## 1T-silicon ditelluride, point defect Se_Si, doped with 25% selenium
r²SCAN+D3(BJ) results
mean density of states in a window of roughly ±0.4 eV centred on EF: 0.341 states/eV per atom

## WV3Se8 (Cm), two-dimensional (2D) nanosheet, 1-layer
rVV10 results
vacuum work function: 5.58 eV

## NiAgCu5 (100) (I4mm), t_film = 5.3 Å
HSE06 hybrid DFT results
remark: doubtful: it includes the strain energy of another functional's geometry
surface energy per unit area: 1.39 J/m²

## NiAl6 (10-11) (R-3), t_film = 13.8 Å
DFT (PBEsol) results
mean density of states in a window of roughly ±0.2 eV centred on EF: 0.387 states/eV per atom

## TaNbInC (P-6m2), neutral Ta interstitial, 32-atom cell, from the pure elements
r2SCAN meta-GGA results
formation energy E_f: 6.70 eV

## Zr6CN (P-31c)
SG4 results
mean density of states in a window of roughly ±0.4 eV centred on EF: 0.900 states/eV per atom

## Cd3Zn2S2Te3 (Cm), point defect V_S^0 (next to 3 Cd and 1 Zn), pure-element reservoirs, 30-atom supercell
r²SCAN+D3(BJ)-ATM results
formation energy E_f: 3.47 eV

## ZrSn2S2Se4 (C2/m), sheet, 1 layer
DFT-LDA results
remark: doubtful: it includes the strain energy of another functional's geometry
E_form: -0.63 eV per atom

## HfNH (F-43m)
sX-LDA results
calculated E_gap: 2.51 eV

## Ta3Co4Ge2Si2 (Immm)
HSE06 hybrid DFT results
mean density of states in a window of roughly ±0.4 eV centred on EF: 0.299 states/eV per atom

## Pd7Cu3 (C2/m), neutral Pd vacancy (site 2 of 4), 30-atom cell
DFT (PBEsol) results
mean density of states in a window of roughly ±0.4 eV centred on EF: 1.061 states/eV per atom

## ZrRhNiIn (F-43m), point defect V_Zr^0, 32 atoms per supercell
HSEsol results
mean density of states in a window of roughly ±0.4 eV centred on EF: 0.603 states/eV per atom

## NbWS2Se2 (Cm), point defect Cl_S (site 3 of 4), 1 in every 8 substituted
HSEsol results
remark: doubtful: the average over energy may be far from the value at the Fermi level itself, and can even change the other way
mean density of states in a window of roughly ±0.4 eV centred on EF: 0.266 states/eV per atom

## cadmium(II) iodide (R-3m), two-dimensional (2D) nanosheet, 3L
r²SCAN+D3(BJ)-ATM results
directional harmonic mean hole mass ⟨1/mh*⟩⁻¹: 0.713 m₀

## AgCuIn2Te4 (100) (I-42m), t_film = 9.5 Å
PET-OMat-S (machine-learned potential) results
surface energy per unit area: 0.57 J/m²

## Ni3In (P63/mmc), Zr substituting for In, 1 in 6
DFT (PBEsol) results
mean density of states in a window of roughly ±0.4 eV centred on EF: 1.148 states/eV per atom
DOS spin polarization near EF: -8.79 %
largest local magnetic moment (spin contribution): 0.096 Bohr magnetons